DFT results

Compound, Symmetry, System, Method, Remark, Result
InGaZnO4 (IGZO), P2/m, "Au_Ga, cation-ordered structure, lowest-energy configuration for each charge state", r²SCAN, not checked against measurements, "P_min (q = 0), lowest principal value of the elastic dipole tensor P_ij (P > 0 for expansion) 6.2 eV; middle principal value of the elastic dipole tensor P_ij at q = 0 (positive = expands the crystal) 8.5 eV; maximum eigenvalue of the elastic dipole tensor P_ij for q = 0 (positive = expansive) 15.5 eV"
α-aluminum oxide, -, "C_O, most stable geometry for each charge state", DD-r²SCAN, the supercell may bias an open shell's anisotropy; not checked against measurements, "P_min (q = 0), lowest principal value of the elastic dipole tensor P_ij (P > 0 for expansion) 4.6 eV; middle principal value of the elastic dipole tensor P_ij at q = 0 (positive = expands the crystal) 4.9 eV; maximum eigenvalue of the elastic dipole tensor P_ij for q = 0 (positive = expansive) 18.0 eV"
AlN (aluminum nitride), -, "(H_i + H_i) complex, most stable geometry for each charge state", r²SCAN, not checked against measurements, "P_min (q = 0), lowest principal value of the elastic dipole tensor P_ij (P > 0 for expansion) 5.9 eV; middle principal value of the elastic dipole tensor P_ij at q = 0 (positive = expands the crystal) 5.9 eV; maximum eigenvalue of the elastic dipole tensor P_ij for q = 0 (positive = expansive) 6.4 eV"
4H-silicon carbide, -, "(F_C + P_Si) complex, most stable geometry for each charge state", HSE, not checked against measurements, "minimum principal component of the elastic dipole tensor, charge state +2, Fermi level at the valence band maximum (positive for expansion) -4.1 eV; P_2 (principal elastic dipole components ordered P_1 ≤ P_2 ≤ P_3, positive = expansive), q = +2, E_F = E_VBM 4.5 eV; P_1 in the +2 charge state for E_F = E_v (elastic dipole principal values ordered P_1 ≥ P_2 ≥ P_3, positive for dilatation of the crystal) 16.4 eV"
zircon-type hafnium silicate, -, "(V_Hf + H_i) complex, most stable geometry for each charge state", DD-r²SCAN, not checked against measurements, "minimum principal component of the elastic dipole tensor, charge state -3, Fermi level at the valence band maximum (positive for expansion) 10.2 eV; P_2 (principal elastic dipole components ordered P_1 ≤ P_2 ≤ P_3, positive = expansive), q = -3, E_F = E_VBM 12.1 eV; P_1 in the -3 charge state for E_F = E_v (elastic dipole principal values ordered P_1 ≥ P_2 ≥ P_3, positive for dilatation of the crystal) 21.6 eV"
Rh (rhodium metal), -, "defect pair of vanadium at a substitutional site and a lattice vacancy, most stable configuration on the diffusion path", RPBE, a rival form or path lies close; the same calculation in PBEsol missed its lab check, "lowest principal value of the force dipole tensor (positive when it dilates the crystal) -8.9 eV; P_2, elastic dipole tensor eigenvalue with P_1 ≤ P_2 ≤ P_3 (positive for expansion) -8.9 eV; elastic dipole tensor, max. principal value (> 0 for expansion) -8.3 eV"
m-hafnia, -, "Li_i, most stable configuration on the diffusion path", r²SCAN, not checked against measurements, "minimum principal component of the elastic dipole tensor, charge state +1, Fermi level at the valence band maximum (positive for expansion) -2.5 eV; P_2 (principal elastic dipole components ordered P_1 ≤ P_2 ≤ P_3, positive = expansive), q = +1, E_F = E_VBM 2.6 eV; P_1 in the +1 charge state for E_F = E_v (elastic dipole principal values ordered P_1 ≥ P_2 ≥ P_3, positive for dilatation of the crystal) 8.0 eV"
monoclinic gallium(III) oxide, -, "Mg_i, most stable configuration on the diffusion path", GGA-PBEsol, a rival form or path lies close; not checked against measurements, "minimum principal component of the elastic dipole tensor, charge state +2, Fermi level at the valence band maximum (positive for expansion) 11.6 eV; P_2 (principal elastic dipole components ordered P_1 ≤ P_2 ≤ P_3, positive = expansive), q = +2, E_F = E_VBM 17.9 eV; P_1 in the +2 charge state for E_F = E_v (elastic dipole principal values ordered P_1 ≥ P_2 ≥ P_3, positive for dilatation of the crystal) 20.0 eV"
rutile tin dioxide, P42/mnm, "W_Sn, most stable geometry for each charge state", DD-r²SCAN, the supercell may bias an open shell's anisotropy; not checked against measurements, "minimum principal component of the elastic dipole tensor, charge state +1, Fermi level at the valence band maximum (positive for expansion) -6.8 eV; P_2 (principal elastic dipole components ordered P_1 ≤ P_2 ≤ P_3, positive = expansive), q = +1, E_F = E_VBM -4.8 eV; P_1 in the +1 charge state for E_F = E_v (elastic dipole principal values ordered P_1 ≥ P_2 ≥ P_3, positive for dilatation of the crystal) -2.1 eV"
β-silicon nitride, -, "Pt_i, most stable geometry for each charge state", DD-r²SCAN, not checked against measurements, "minimum principal component of the elastic dipole tensor, charge state -2, Fermi level at the valence band maximum (positive for expansion) 4.6 eV; P_2 (principal elastic dipole components ordered P_1 ≤ P_2 ≤ P_3, positive = expansive), q = -2, E_F = E_VBM 4.6 eV; P_1 in the -2 charge state for E_F = E_v (elastic dipole principal values ordered P_1 ≥ P_2 ≥ P_3, positive for dilatation of the crystal) 13.7 eV"
HfZrO4 (HZO), Pc, "(F_O + Ga_Hf) complex, chemically ordered alloy, most stable configuration at every charge state", r²SCAN, not checked against measurements, "P_min (q = 0), lowest principal value of the elastic dipole tensor P_ij (P > 0 for expansion) -5.0 eV; middle principal value of the elastic dipole tensor P_ij at q = 0 (positive = expands the crystal) -2.2 eV; maximum eigenvalue of the elastic dipole tensor P_ij for q = 0 (positive = expansive) 4.6 eV"
Au (gold), -, "(Co_Au + V_Au) complex, most stable configuration on the diffusion path", r²SCAN, a rival form or path lies close; the same calculation in PBEsol missed its lab check, "lowest principal value of the force dipole tensor (positive when it dilates the crystal) -11.8 eV; P_2, elastic dipole tensor eigenvalue with P_1 ≤ P_2 ≤ P_3 (positive for expansion) -11.6 eV; elastic dipole tensor, max. principal value (> 0 for expansion) -11.6 eV"